First-principles data

formula & symmetry & case & method & result \\
\hline
tetragonal BeHg$_4$Te$_5$ (beryllium mercury telluride) & I$\bar{4}$, No. 82 & ε$_{biax}$ = +2.4% in the (001) plane, all other strains zero & r²SCAN & average distance from each atom to its closest neighbor 2.693 Å; shortest Te–neighbor distance in the first coordination shell 2.514 Å; first-shell Te bond distance (max.) 2.873 Å \\
monoclinic Pt$_4$MgGa$_5$ intermetallic & Cm, No. 8 & uniaxially strained by +2% along [001], zero transverse strain & r²SCAN & average distance from each atom to its closest neighbor 2.564 Å; shortest Pt–neighbor distance in the first coordination shell 2.507 Å; first-shell Pt bond distance (max.) 3.118 Å \\
Rb2BaIrO4 & I-4m2 & on the lattice of K2BaIrO4 & HSE & average distance from each atom to its closest neighbor 2.224 Å; average first-shell bond length around the Rb site 2.779 Å \\
monoclinic ordered Ta$_{0.3}$Nb$_{0.7}$ & C2/m, No. 12 & ε$_{biax}$ = +1% in the (010) plane, all other strains zero & r²SCAN & average distance from each atom to its closest neighbor 2.858 Å; shortest Ta–neighbor distance in the first coordination shell 2.849 Å; first-shell Ta bond distance (max.) 2.914 Å \\
trigonal Cr$_2$Se$_3$ (chromium selenide) & P$\bar{3}$1c, No. 163 & ε$_{biax}$ = +3% in the (0001) plane, all other strains zero & r²SCAN & average distance from each atom to its closest neighbor 2.567 Å; shortest Cr–neighbor distance in the first coordination shell 2.562 Å; first-shell Cr bond distance (max.) 2.595 Å \\
tetragonal ZrPt$_6$Ag intermetallic & P4/mmm, No. 123 & ε$_{biax}$ = +2.4% in the (001) plane, all other strains zero & r²SCAN & average distance from each atom to its closest neighbor 2.853 Å; shortest Pt–neighbor distance in the first coordination shell 2.844 Å; first-shell Pt bond distance (max.) 2.896 Å \\
tetragonal SrPtCd$_6$ intermetallic & P4/mmm, No. 123 & lattice fixed to that of SrPtIn$_6$ & r²SCAN & average distance from each atom to its closest neighbor 2.903 Å; average first-shell bond length around the Cd site 3.055 Å \\
monoclinic Na$_2$CuF$_4$ (sodium copper fluoride) & P2$_1$/c, No. 14 & ε$_{biax}$ = +2.4% in the (010) plane, all other strains zero & r²SCAN & average distance from each atom to its closest neighbor 2.029 Å; shortest F–neighbor distance in the first coordination shell 1.905 Å; first-shell F bond distance (max.) 1.945 Å \\
orthorhombic HfSn$_2$ intermetallic & Cmcm, No. 63 & +4.5% [001]/[010] shear strain & r²SCAN & average distance from each atom to its closest neighbor 2.937 Å; shortest Hf–neighbor distance in the first coordination shell 2.972 Å; first-shell Hf bond distance (max.) 3.367 Å \\
monoclinic NbMoW$_5$ intermetallic & Cm, No. 8 & ε$_{biax}$ = +3% in the (001) plane, all other strains zero & r²SCAN & average distance from each atom to its closest neighbor 2.734 Å; shortest Nb–neighbor distance in the first coordination shell 2.772 Å; first-shell Nb bond distance (max.) 2.843 Å \\
orthorhombic AgAu$_2$Al$_3$In intermetallic & Amm2, No. 38 & lattice fixed to that of AgCu$_2$Al$_3$In & r²SCAN & average distance from each atom to its closest neighbor 2.758 Å; mean bond length between the Au site and its 12 nearest neighbours 2.801 Å \\
monoclinic SeTe & C2/m, No. 12 & ε$_{biax}$ = +2% in the (001) plane, all other strains zero & r2SCAN+D3(BJ) & average distance from each atom to its closest neighbor 2.595 Å; shortest Te–neighbor distance in the first coordination shell 2.857 Å; first-shell Te bond distance (max.) 3.041 Å \\